Relaxed structures from a DFT study of Te on C's site in B4C (Cm)

They can include metastable forms and reference structures, such as a clean host or a free molecule. Learned potentials proposed many of the starting structures, and made any amorphous part.

A periodic cell (B96C23Te, charge +2), relaxed in r2SCAN with forces of up to 0.67 eV/Å left:
120
Lattice="-4.8622 0 8.8409 -8.7521 -5.594 -0.0004 8.7521 -5.594 0.0004" pbc="T T T"
B -4.347 -8.408 0.009
B -0.004 -5.597 0.004
B -4.347 -2.785 0.009
B 0.927 -9.734 0.422
B 0.929 -1.459 0.421
B -3.484 -6.966 0.541
B 0.862 -7.029 0.53
B 5.265 -6.945 0.532
B -3.482 -4.225 0.54
B 0.861 -4.163 0.53
B 5.266 -4.247 0.531
B -6.299 -6.51 1.25
B -6.299 -4.687 1.248
B -0.526 -10.246 1.278
B -1.976 -9.293 1.337
B -1.976 -1.903 1.333
B -0.526 -0.947 1.279
B -4.914 -7.497 1.41
B -1.986 -7.494 1.354
B 3.816 -7.479 1.435
B -0.577 -6.502 1.441
B 2.38 -6.499 1.356
B -0.577 -4.689 1.438
B 2.38 -4.695 1.355
B -4.914 -3.694 1.412
B -1.986 -3.702 1.355
B 3.816 -3.711 1.438
B 1.043 -9.725 2.138
B 1.045 -1.468 2.137
B -3.432 -6.972 2.281
B 0.932 -7.02 2.279
B 5.331 -6.973 2.279
B -3.429 -4.222 2.28
B 0.932 -4.172 2.279
B 5.332 -4.22 2.279
B -8.514 -5.597 2.442
B -6.818 -5.596 2.655
B -2.555 -8.386 2.795
B 1.803 -5.596 2.802
B -2.556 -2.806 2.793
B -4.356 -8.392 2.902
B 0.011 -5.597 2.918
B -4.356 -2.802 2.901
C 1.053 -8.435 3.079
C -3.316 -5.597 3.106
C 5.396 -5.598 3.095
C 1.052 -2.759 3.08
B 4.04 -5.597 3.535
B -0.293 -8.319 3.555
B -4.657 -5.596 3.593
B -0.294 -2.873 3.554
C -1.628 -8.336 4.104
C -6.018 -5.596 4.057
C 2.733 -5.595 4.097
C -1.63 -2.855 4.103
Te -9.229 -5.596 4.252
C -5.094 -8.388 4.388
B 1.92 -8.401 4.42
B -2.454 -5.597 4.431
C -0.71 -5.595 4.411
C -5.095 -2.803 4.386
B 1.92 -2.793 4.42
B 6.104 -5.598 4.486
B -5.959 -6.955 4.942
B 2.796 -6.962 4.938
B -5.958 -4.238 4.941
B 2.799 -4.23 4.938
B -1.569 -6.994 4.963
B -1.572 -4.198 4.963
B -1.726 -1.609 5.049
B -1.728 -9.581 5.054
B -4.465 -9.278 5.772
B -4.441 -7.484 5.757
B -0.057 -6.493 5.781
B -0.056 -4.702 5.779
B -4.442 -3.713 5.758
B -4.465 -1.918 5.769
B -3.071 -10.272 5.906
B -7.355 -7.532 5.919
B 1.365 -7.474 5.856
B -3.017 -6.5 5.869
B -3.017 -4.691 5.867
B -7.355 -3.658 5.92
B 1.365 -3.717 5.858
B -3.07 -0.92 5.908
B -8.776 -6.659 6.041
B -8.777 -4.532 6.039
B -5.862 -6.967 6.701
B -1.489 -7.009 6.708
B 2.878 -6.973 6.681
B -5.862 -4.226 6.701
B -1.491 -4.183 6.709
B 2.879 -4.22 6.681
B -1.539 -9.736 6.766
B -1.538 -1.455 6.763
B -4.993 -8.383 7.202
B -0.612 -5.595 7.23
B -4.993 -2.809 7.202
B -6.763 -8.412 7.346
B -11.167 -5.597 7.338
B -9.378 -5.594 7.297
B -2.415 -5.597 7.344
B -6.763 -2.781 7.346
C -5.742 -5.597 7.528
C 3.026 -5.598 7.466
C -1.35 -8.364 7.56
C -1.35 -2.828 7.558
B -2.693 -8.316 8.01
B -7.072 -5.596 8.04
B 1.688 -5.595 7.97
B -2.693 -2.875 8.005
C -4.038 -8.357 8.466
C 0.357 -5.595 8.504
C -4.038 -2.834 8.464
C -8.412 -5.595 8.552
B 3.926 -5.598 8.737
C -7.49 -8.399 8.825
C -11.855 -5.595 8.758
C -3.137 -5.595 8.831
C -7.49 -2.792 8.824

A periodic cell (B96C23Te), relaxed in r2SCAN with forces of up to 0.48 eV/Å left:
120
Lattice="-4.8622 0 8.8409 -8.7521 -5.594 -0.0004 8.7521 -5.594 0.0004" pbc="T T T"
B -4.357 -8.402 0.003
B 0.907 -9.737 0.442
B 0.91 -1.449 0.45
B -3.488 -6.951 0.534
B 0.856 -7.027 0.516
B 5.258 -6.955 0.52
B -3.486 -4.245 0.535
B 0.846 -4.175 0.523
B 5.254 -4.239 0.525
B -0.542 -10.253 1.318
B -1.993 -9.29 1.344
B -2.002 -7.492 1.341
B -6.32 -6.502 1.265
B 2.37 -6.501 1.349
B -6.319 -4.685 1.261
B 2.369 -4.702 1.348
B -1.988 -1.906 1.337
B -0.545 -0.938 1.319
B -4.93 -7.493 1.402
B 3.806 -7.482 1.415
B -0.592 -6.506 1.432
B -0.59 -4.694 1.434
B -4.924 -3.692 1.403
B -1.995 -3.705 1.358
B 3.8 -3.708 1.427
B 1.016 -9.736 2.157
B 1.021 -1.457 2.168
B -3.45 -6.968 2.27
B 0.921 -7.024 2.276
B 5.315 -6.969 2.264
B -3.439 -4.212 2.277
B 0.926 -4.178 2.273
B 5.311 -4.218 2.264
B -8.56 -5.608 2.533
B -6.841 -5.593 2.674
B -2.584 -8.37 2.776
B 1.805 -5.601 2.798
B -2.563 -2.794 2.794
B -4.378 -8.396 2.889
B 0.008 -5.596 2.906
B -4.365 -2.791 2.889
C 1.019 -8.435 3.1
C -3.319 -5.59 3.102
C 5.379 -5.593 3.054
C 1.04 -2.774 3.084
B -0.34 -8.332 3.579
B -4.657 -5.601 3.589
B 4.072 -5.608 3.614
B -0.304 -2.799 3.575
C -1.691 -8.305 4.087
C -6.011 -5.596 4.065
C 2.727 -5.601 4.102
C -1.635 -2.807 4.108
C -5.111 -8.392 4.384
B 1.912 -8.406 4.432
B -2.45 -5.576 4.424
C -0.71 -5.587 4.401
Te -9.167 -5.375 4.416
C -5.099 -2.792 4.378
B 1.904 -2.802 4.427
B 6.05 -5.577 4.473
B -5.969 -6.963 4.948
B -1.584 -6.982 4.949
B 2.785 -6.964 4.945
B 2.782 -4.241 4.944
B -1.874 -9.589 5.005
B -5.914 -4.227 4.95
B -1.561 -4.17 4.954
B -1.705 -1.507 5.019
B -4.448 -7.487 5.749
B -4.487 -9.282 5.768
B -0.066 -6.503 5.777
B -0.058 -4.708 5.774
B -4.397 -3.68 5.752
B -4.456 -1.902 5.754
B -3.141 -10.299 5.877
B -7.367 -7.568 5.935
B 1.362 -7.495 5.866
B -3.022 -6.49 5.861
B -3 -4.676 5.856
B 1.367 -3.735 5.866
B -3.106 -0.892 5.87
B -7.28 -3.679 5.962
B -8.75 -6.66 6.114
B -8.322 -4.911 6.38
B -5.853 -6.953 6.701
B -1.498 -7.014 6.698
B 2.882 -6.973 6.688
B -10.165 -4.164 6.667
B -5.753 -4.222 6.702
B -1.49 -4.185 6.702
B 2.872 -4.222 6.691
B -1.542 -1.453 6.752
B -4.991 -8.381 7.202
B -0.623 -5.601 7.222
B -4.951 -2.793 7.197
B -11.22 -5.582 7.315
B -2.426 -5.601 7.335
B -6.761 -8.412 7.352
B -9.509 -5.633 7.398
B -6.721 -2.782 7.355
C -1.329 -8.391 7.512
C -5.773 -5.584 7.512
C 3.02 -5.599 7.483
C -1.355 -2.84 7.547
B -7.272 -5.504 7.603
B -2.674 -8.388 7.969
B 1.679 -5.595 7.971
B -2.689 -2.846 8.009
C -4.018 -8.368 8.462
C 0.347 -5.596 8.497
C -4.027 -2.821 8.485
C -8.441 -5.605 8.583
C -7.496 -8.39 8.825
C -11.882 -5.591 8.765
B -4.933 -5.605 8.832
C -3.161 -5.598 8.821
B 3.905 -5.595 8.77
B -9.213 -2.796 8.831
C -7.479 -2.806 8.825

A periodic cell (B96C23Te, charge -2), relaxed in r2SCAN with forces of up to 0.58 eV/Å left:
120
Lattice="-4.8622 0 8.8409 -8.7521 -5.594 -0.0004 8.7521 -5.594 0.0004" pbc="T T T"
B 4.373 -8.373 0.021
B 4.373 -2.821 0.025
B 0.902 -9.717 0.417
B 0.905 -1.477 0.417
B 0.934 -7.051 0.489
B -3.5 -6.955 0.532
B 5.27 -6.97 0.516
B -3.497 -4.234 0.529
B 5.267 -4.222 0.518
B 0.931 -4.142 0.49
B -0.536 -10.253 1.267
B -1.987 -9.274 1.316
B -1.976 -7.476 1.342
B -6.356 -6.502 1.284
B 2.418 -6.498 1.346
B -6.356 -4.693 1.28
B 2.418 -4.696 1.343
B -1.975 -3.718 1.343
B -1.984 -1.922 1.314
B -0.535 -0.94 1.268
B -4.94 -7.486 1.421
B 3.815 -7.492 1.431
B -0.527 -6.502 1.422
B -0.526 -4.688 1.42
B -4.938 -3.707 1.421
B 3.812 -3.694 1.436
B 0.963 -9.747 2.171
B 5.302 -6.979 2.239
B 5.297 -4.21 2.238
B 0.965 -1.445 2.17
B -3.428 -6.965 2.272
B 0.984 -7.013 2.263
B -3.425 -4.226 2.27
B 0.984 -4.178 2.264
B -8.675 -5.598 2.586
B -6.936 -5.596 2.712
B -2.546 -8.367 2.787
B 1.925 -5.594 2.806
B -2.542 -2.822 2.784
B -4.347 -8.387 2.901
B 0.071 -5.596 2.905
C 5.376 -5.591 2.942
B -4.346 -2.804 2.899
C 1.069 -8.419 3.069
C -3.315 -5.595 3.116
C 1.07 -2.775 3.07
B -0.254 -8.335 3.606
B -4.671 -5.595 3.562
B -0.251 -2.854 3.607
Te -10.285 -5.591 3.895
C -6.029 -5.594 4.028
C -1.601 -8.269 4.081
C 2.874 -5.594 4.106
B 4.429 -5.6 4.148
C -1.599 -2.918 4.079
B -6.814 -8.371 4.406
C -5.085 -8.359 4.396
B -2.445 -5.594 4.44
C -0.687 -5.594 4.402
B -6.815 -2.82 4.406
C -5.083 -2.828 4.394
B 2.791 -6.959 4.938
B -5.965 -6.927 4.931
B -5.963 -4.263 4.931
B 2.799 -4.229 4.938
B -1.553 -6.973 4.958
B -1.554 -4.214 4.958
B -1.593 -9.499 5.099
B -1.601 -1.69 5.097
B 5.226 -5.619 5.625
B -4.48 -9.128 5.801
B 1.359 -7.508 5.839
B -4.485 -7.393 5.781
B -8.762 -6.466 5.8
B -0.047 -6.494 5.767
B -8.765 -4.722 5.797
B -0.046 -4.698 5.765
B -4.485 -3.799 5.782
B 1.361 -3.681 5.841
B -4.48 -2.061 5.8
B -7.397 -7.464 5.863
B -3.002 -6.487 5.888
B -3.001 -4.698 5.886
B -7.398 -3.725 5.863
B -2.957 -9.746 6.192
B -2.949 -1.467 6.204
B -5.879 -9.772 6.673
B -10.043 -7.133 6.747
B -1.471 -7.016 6.721
B -5.921 -6.933 6.699
B -5.922 -4.255 6.697
B -1.471 -4.17 6.722
B -10.057 -4.061 6.745
B -5.881 -1.416 6.673
B -11.238 -5.606 7.248
B -9.366 -5.596 7.219
B -0.594 -5.594 7.218
B -6.809 -8.374 7.327
B -5.057 -8.321 7.251
B -2.385 -5.594 7.345
B -5.059 -2.867 7.253
B -6.81 -2.817 7.326
C 3.035 -5.595 7.439
B -2.746 -8.68 7.571
C -1.283 -8.344 7.566
C -5.759 -5.594 7.554
C -1.276 -2.843 7.571
B -2.744 -2.517 7.57
B -7.107 -5.598 8.004
B 1.704 -5.594 7.959
C -3.981 -8.361 8.416
C -3.981 -2.832 8.418
C -8.436 -5.597 8.531
C 0.374 -5.594 8.501
B 3.928 -5.597 8.734
C -7.513 -8.374 8.818
C -11.87 -5.596 8.753
B -4.827 -5.596 8.84
C -3.098 -5.596 8.818
C -7.515 -2.813 8.814

A periodic cell (B96C23Te, charge -4, atomic moments summing to 1 μB), relaxed in r2SCAN with forces of up to 0.44 eV/Å left:
120
Lattice="-4.8622 0 8.8409 -8.7521 -5.594 -0.0004 8.7521 -5.594 0.0004" pbc="T T T"
B 4.367 -8.374 0.02
B 0.031 -5.593 0
B 4.37 -2.822 0.02
B 0.908 -9.716 0.412
B 0.912 -1.473 0.415
B 0.93 -7.051 0.488
B -3.498 -6.957 0.527
B 5.264 -6.972 0.516
B -3.492 -4.234 0.526
B 5.264 -4.223 0.516
B 0.926 -4.136 0.495
B -0.528 -10.251 1.266
B -1.986 -9.278 1.316
B -1.977 -7.482 1.339
B -6.36 -6.505 1.284
B 2.407 -6.5 1.348
B -6.354 -4.699 1.28
B 2.407 -4.696 1.347
B -1.975 -3.711 1.348
B -1.986 -1.916 1.312
B -0.534 -0.935 1.265
B -4.941 -7.485 1.418
B 3.805 -7.495 1.427
B -0.532 -6.501 1.417
B -0.531 -4.683 1.421
B -4.939 -3.712 1.422
B 3.805 -3.692 1.433
B 0.962 -9.751 2.175
B 5.291 -6.979 2.236
B 5.29 -4.209 2.236
B 0.964 -1.45 2.179
B -3.43 -6.967 2.269
B 0.971 -7.018 2.265
B -3.427 -4.223 2.271
B 0.968 -4.168 2.274
B -8.682 -5.604 2.592
B -6.939 -5.597 2.713
B -2.548 -8.37 2.785
B 1.901 -5.595 2.803
B -2.543 -2.817 2.787
B -4.348 -8.387 2.9
B 0.057 -5.595 2.901
C 5.315 -5.59 2.937
B -4.351 -2.798 2.898
C 1.064 -8.419 3.074
C -3.319 -5.597 3.112
C 1.059 -2.773 3.08
B -4.674 -5.579 3.562
B -0.242 -8.382 3.673
B -0.224 -2.781 3.763
Te -10.338 -5.595 3.926
C -6.028 -5.593 4.032
C -1.607 -8.259 4.072
C 2.841 -5.599 4.095
C -1.617 -2.935 4.072
B 4.399 -5.596 4.171
B -6.804 -8.381 4.4
C -5.07 -8.36 4.398
B -2.457 -5.596 4.445
C -0.699 -5.599 4.4
B -6.81 -2.812 4.408
C -5.082 -2.822 4.394
B 2.774 -6.953 4.936
B -5.955 -6.937 4.928
B -5.957 -4.254 4.932
B 2.782 -4.236 4.929
B -1.552 -6.971 4.954
B -1.561 -4.217 4.954
B -1.538 -9.494 5.094
B -1.537 -1.705 5.092
B 5.123 -5.604 5.672
B -4.469 -9.189 5.798
B 1.355 -7.508 5.843
B -4.471 -7.424 5.773
B -8.721 -6.471 5.775
B -0.047 -6.498 5.771
B -8.723 -4.724 5.775
B -0.05 -4.69 5.758
B -4.477 -3.783 5.775
B 1.355 -3.674 5.834
B -4.462 -2.013 5.795
B -7.373 -7.46 5.864
B -3.003 -6.503 5.889
B -3.01 -4.7 5.884
B -7.383 -3.725 5.863
B -2.92 -9.742 6.197
B -2.926 -1.451 6.207
B -10.021 -7.125 6.737
B -1.477 -7.02 6.723
B 2.87 -7.003 6.676
B -5.899 -6.946 6.696
B -5.906 -4.245 6.696
B -1.475 -4.173 6.719
B 2.871 -4.191 6.674
B -10.015 -4.066 6.732
B -5.044 -8.335 7.243
B -11.228 -5.591 7.222
B -9.352 -5.596 7.204
B -0.597 -5.597 7.212
B -5.049 -2.856 7.246
B -6.799 -8.388 7.323
B -2.388 -5.593 7.342
B -6.801 -2.809 7.327
B -2.759 -8.68 7.53
C -5.749 -5.596 7.545
C 3.023 -5.595 7.452
B -2.754 -2.505 7.543
C -1.283 -8.348 7.563
C -1.279 -2.843 7.564
B -7.112 -5.604 7.956
B 1.699 -5.611 7.987
C -3.975 -8.36 8.417
C -3.977 -2.829 8.419
C -8.426 -5.598 8.527
C 0.361 -5.597 8.502
C -11.859 -5.583 8.745
B 3.936 -5.597 8.73
C -7.508 -8.378 8.817
C -3.101 -5.595 8.818
C -7.514 -2.817 8.816

A periodic cell (B96C23Te, charge -3, atomic moments summing to 0.6 μB), relaxed in r2SCAN with forces of up to 0.40 eV/Å left:
120
Lattice="-4.8622 0 8.8409 -8.7521 -5.594 -0.0004 8.7521 -5.594 0.0004" pbc="T T T"
B 4.369 -8.375 0.019
B 4.367 -2.819 0.022
B 0.906 -9.719 0.417
B 0.907 -1.475 0.418
B 0.931 -7.053 0.488
B -3.499 -6.957 0.533
B 5.264 -6.971 0.517
B -3.496 -4.234 0.53
B 5.261 -4.221 0.518
B 0.926 -4.138 0.49
B -0.532 -10.256 1.272
B -1.988 -9.279 1.317
B -1.978 -7.482 1.342
B -6.357 -6.5 1.286
B 2.411 -6.498 1.345
B -6.356 -4.696 1.282
B 2.411 -4.696 1.341
B -1.978 -3.712 1.343
B -1.986 -1.917 1.316
B -0.532 -0.935 1.274
B -4.942 -7.484 1.42
B 3.809 -7.495 1.43
B -0.531 -6.503 1.421
B -0.531 -4.686 1.418
B -4.94 -3.709 1.42
B 3.807 -3.691 1.435
B 0.962 -9.749 2.174
B 5.295 -6.976 2.238
B 5.29 -4.213 2.238
B 0.963 -1.443 2.175
B -3.431 -6.968 2.273
B 0.978 -7.016 2.262
B -3.427 -4.223 2.271
B 0.977 -4.174 2.264
B -8.681 -5.597 2.603
B -6.938 -5.596 2.716
B -2.548 -8.373 2.788
B 1.909 -5.593 2.801
B -2.546 -2.817 2.785
B -4.348 -8.392 2.903
B 0.065 -5.595 2.901
C 5.332 -5.593 2.945
B -4.35 -2.799 2.9
C 1.067 -8.417 3.07
C -3.314 -5.595 3.114
C 1.067 -2.775 3.074
B -0.248 -8.363 3.637
B -4.667 -5.594 3.568
B -0.245 -2.82 3.649
Te -10.324 -5.603 3.927
C -6.023 -5.595 4.032
C -1.603 -8.265 4.076
C 2.841 -5.594 4.101
C -1.603 -2.926 4.072
B 4.398 -5.597 4.16
B -6.81 -8.377 4.409
C -5.074 -8.376 4.402
B -2.447 -5.595 4.44
C -0.688 -5.594 4.402
B -6.813 -2.814 4.408
C -5.076 -2.811 4.397
B 2.77 -6.952 4.939
B -5.953 -6.934 4.935
B -5.952 -4.256 4.933
B 2.776 -4.236 4.938
B -1.552 -6.974 4.955
B -1.555 -4.215 4.955
B -1.549 -9.5 5.095
B -1.554 -1.691 5.089
B 5.119 -5.605 5.668
B -4.468 -9.181 5.805
B 1.356 -7.512 5.841
B -4.476 -7.417 5.774
B -8.723 -6.465 5.789
B -0.05 -6.496 5.766
B -8.726 -4.729 5.786
B -0.049 -4.696 5.764
B -4.478 -3.778 5.778
B 1.36 -3.678 5.844
B -4.467 -2.011 5.8
B -7.378 -7.464 5.865
B -3.003 -6.492 5.885
B -3.003 -4.695 5.883
B -7.381 -3.725 5.863
B -2.921 -9.747 6.194
B -2.919 -1.455 6.197
B -10.021 -7.125 6.73
B -1.474 -7.019 6.718
B 2.863 -7.002 6.677
B -5.901 -6.944 6.696
B -5.905 -4.246 6.694
B -1.474 -4.167 6.72
B 2.867 -4.189 6.676
B -10.027 -4.068 6.732
B -5.045 -8.334 7.246
B -11.225 -5.603 7.225
B -9.34 -5.598 7.207
B -0.602 -5.594 7.214
B -5.048 -2.856 7.247
B -6.8 -8.378 7.328
B -2.392 -5.594 7.339
B -6.803 -2.813 7.327
B -2.755 -8.689 7.544
C -5.753 -5.595 7.542
C 3.015 -5.597 7.458
B -2.756 -2.505 7.546
C -1.284 -8.347 7.561
C -1.281 -2.838 7.565
B -7.108 -5.598 7.978
B 1.686 -5.596 7.976
C -3.973 -8.364 8.418
C -3.978 -2.83 8.419
C -8.426 -5.597 8.535
C 0.354 -5.594 8.502
C -11.86 -5.595 8.748
B 3.932 -5.598 8.735
C -7.511 -8.375 8.819
B -4.833 -5.596 8.839
C -3.103 -5.595 8.815
C -7.514 -2.812 8.816

A periodic cell (B96C23Te, charge +1, atomic moments summing to 0.6 μB), relaxed in r2SCAN with forces of up to 0.61 eV/Å left:
120
Lattice="-4.8622 0 8.8409 -8.7521 -5.594 -0.0004 8.7521 -5.594 0.0004" pbc="T T T"
B -4.343 -8.412 0.012
B -0.003 -5.593 0.005
B -4.336 -2.785 0.011
B 0.941 -9.718 0.408
B 0.935 -1.444 0.416
B -3.476 -6.965 0.54
B 0.871 -7.023 0.521
B 5.276 -6.945 0.537
B -3.47 -4.22 0.547
B 0.865 -4.158 0.531
B 5.269 -4.249 0.534
B -6.29 -6.496 1.238
B -6.287 -4.669 1.24
B -0.514 -10.223 1.263
B -1.972 -9.29 1.334
B 2.384 -6.494 1.349
B -1.959 -1.895 1.347
B -0.503 -0.922 1.278
B -4.907 -7.494 1.406
B -1.979 -7.494 1.356
B 3.823 -7.475 1.433
B -0.569 -6.499 1.437
B -0.568 -4.687 1.44
B 2.38 -4.69 1.351
B -4.903 -3.686 1.412
B -1.973 -3.697 1.367
B 3.821 -3.711 1.44
B 1.063 -9.698 2.122
B 1.066 -1.45 2.12
B -3.424 -6.975 2.282
B 0.937 -7.01 2.274
B 5.336 -6.971 2.284
B -3.42 -4.218 2.286
B 0.933 -4.156 2.28
B 5.337 -4.224 2.284
B -8.493 -5.538 2.427
B -6.81 -5.581 2.645
B -2.547 -8.395 2.799
B 1.805 -5.587 2.794
B -2.543 -2.804 2.812
B -4.353 -8.392 2.901
B 0.015 -5.585 2.911
B -4.351 -2.797 2.903
C 1.062 -8.417 3.069
C -3.313 -5.599 3.106
C 5.395 -5.6 3.107
C 1.027 -2.757 3.058
B 4.042 -5.599 3.547
B -0.282 -8.369 3.562
B -4.653 -5.599 3.594
B -0.322 -2.571 3.611
C -1.614 -8.373 4.105
C -6.015 -5.595 4.052
C 2.731 -5.596 4.096
Te -9.225 -5.794 4.216
C -1.665 -2.864 4.154
C -5.103 -8.386 4.382
B 1.919 -8.401 4.414
B -2.45 -5.612 4.433
C -0.708 -5.598 4.406
C -5.095 -2.801 4.39
B 1.896 -2.79 4.404
B 6.128 -5.626 4.5
B -5.973 -6.958 4.938
B 2.786 -6.964 4.94
B -5.962 -4.24 4.938
B 2.792 -4.226 4.93
B -1.564 -7.017 4.957
B -1.573 -4.209 4.958
B -1.669 -9.639 5.056
B -1.889 -1.669 5.124
B -4.449 -7.487 5.749
B -4.462 -9.277 5.761
B -0.061 -6.5 5.776
B -0.06 -4.709 5.775
B -4.446 -3.718 5.761
B -4.485 -1.917 5.783
B -3.052 -10.251 5.896
B -7.369 -7.542 5.931
B 1.353 -7.485 5.854
B -3.016 -6.515 5.867
B -3.016 -4.708 5.869
B -7.377 -3.677 5.903
B 1.361 -3.723 5.854
B -8.814 -4.562 5.966
B -3.112 -0.909 5.96
B -8.794 -6.668 6.098
B -5.866 -6.97 6.697
B -1.488 -7.021 6.705
B 2.859 -6.98 6.684
B -5.873 -4.232 6.695
B -1.491 -4.195 6.708
B 2.881 -4.223 6.672
B -1.54 -9.749 6.763
B -1.57 -1.457 6.791
B -4.991 -8.384 7.194
B -0.613 -5.604 7.226
B -5.007 -2.814 7.203
B -6.759 -8.419 7.344
B -11.174 -5.587 7.347
B -9.371 -5.591 7.295
B -2.414 -5.607 7.341
B -6.776 -2.793 7.342
C -5.743 -5.602 7.526
C 3.025 -5.599 7.462
C -1.33 -8.375 7.556
C -1.357 -2.847 7.574
B -2.678 -8.321 7.987
B -7.073 -5.593 8.034
B 1.69 -5.594 7.967
B -2.699 -2.869 8.017
C -4.023 -8.345 8.446
C 0.36 -5.597 8.503
C -4.047 -2.826 8.462
C -8.407 -5.587 8.558
B 3.932 -5.586 8.731
C -7.486 -8.4 8.824
C -11.849 -5.571 8.757
C -3.132 -5.595 8.825
C -7.482 -2.792 8.832

A periodic cell (B96C23Te, charge +2), relaxed in r2SCAN with forces of up to 0.26 eV/Å left:
120
Lattice="-4.8622 0 8.8409 -8.7521 -5.594 -0.0004 8.7521 -5.594 0.0004" pbc="T T T"
B -4.385 -8.368 0.006
B -4.384 -2.826 0.009
B 0.816 -9.737 0.48
B -3.461 -6.965 0.488
B 0.879 -7.027 0.528
B 5.209 -6.967 0.54
B -3.452 -4.226 0.489
B 0.879 -4.163 0.528
B 5.211 -4.225 0.539
B 0.817 -1.451 0.479
B -2.024 -9.284 1.332
B -1.974 -7.497 1.311
B -6.457 -6.492 1.262
B -6.457 -4.702 1.26
B -1.969 -3.692 1.312
B -2.023 -1.906 1.332
B -0.639 -10.268 1.385
B -0.562 -6.502 1.427
B 2.381 -6.504 1.361
B -0.561 -4.686 1.425
B 2.381 -4.692 1.358
B -0.637 -0.918 1.386
B 3.793 -7.512 1.472
B -4.95 -7.399 1.461
B -4.944 -3.795 1.468
B 3.792 -3.68 1.472
B 0.85 -9.725 2.213
B 0.853 -1.466 2.212
B -3.35 -6.965 2.259
B 0.938 -7.012 2.277
B 5.314 -6.969 2.282
B -3.336 -4.22 2.261
B 0.938 -4.179 2.276
B 5.314 -4.218 2.282
B -7.195 -5.597 2.553
B -4.349 -5.584 2.628
B -2.549 -8.402 2.809
B -8.854 -5.595 2.842
B 1.818 -5.595 2.8
B -2.545 -2.782 2.811
B -4.334 -8.417 2.941
B 0.026 -5.595 2.922
B -4.331 -2.771 2.943
C 1.07 -8.394 3.095
C -3.002 -5.591 3.062
C 5.446 -5.594 3.1
C 1.071 -2.798 3.094
B -0.271 -8.374 3.579
B 4.104 -5.594 3.576
B -0.27 -2.815 3.581
Te -5.829 -5.59 3.998
C -1.605 -8.384 4.091
C 2.769 -5.593 4.086
C -1.603 -2.8 4.094
C -5.037 -8.491 4.439
B 1.912 -8.309 4.432
C -9.47 -5.591 4.375
C -0.666 -5.593 4.437
B 6.317 -5.594 4.423
B 1.911 -2.88 4.429
C -5.036 -2.696 4.441
B -2.382 -5.595 4.452
B -1.556 -9.749 4.946
B -1.552 -1.436 4.945
B -1.537 -7.034 4.97
B 2.818 -6.911 4.963
B 2.821 -4.277 4.963
B -1.541 -4.154 4.972
B -5.878 -7.249 5.08
B -5.876 -3.937 5.086
B -4.41 -9.351 5.806
B -4.369 -7.569 5.825
B -8.789 -6.497 5.759
B -0.044 -6.486 5.8
B -8.79 -4.691 5.757
B -0.044 -4.704 5.798
B -4.369 -3.623 5.831
B -4.408 -1.84 5.804
B -2.986 -10.292 5.861
B -7.385 -7.533 5.883
B 1.37 -7.444 5.875
B -2.996 -6.509 5.868
B -2.997 -4.68 5.867
B -7.385 -3.653 5.887
B 1.37 -3.743 5.876
B -2.984 -0.894 5.863
B -1.476 -9.766 6.695
B -1.481 -7.02 6.715
B 2.88 -6.944 6.71
B -1.483 -4.17 6.717
B 2.881 -4.244 6.709
B -1.473 -1.422 6.693
B -5.85 -7.014 6.75
B -5.849 -4.173 6.752
B -4.983 -8.428 7.244
B -9.35 -5.593 7.206
B -0.62 -5.595 7.237
B -4.983 -2.759 7.246
B -6.788 -8.426 7.347
B -11.155 -5.595 7.307
B -2.405 -5.596 7.341
B -6.788 -2.763 7.348
C -1.356 -8.404 7.533
C -5.707 -5.595 7.501
C 2.961 -5.594 7.527
C -1.357 -2.785 7.532
B -2.703 -8.387 7.994
B -7.05 -5.595 7.982
B 1.625 -5.599 8.018
B -2.704 -2.8 7.994
C -4.04 -8.383 8.506
C -8.389 -5.594 8.486
C 0.295 -5.597 8.547
C -4.04 -2.804 8.508
C -7.521 -8.416 8.811
C -11.936 -5.593 8.758
B -4.849 -5.596 8.84
C -3.119 -5.595 8.825
B 3.84 -5.595 8.812
C -7.52 -2.77 8.813
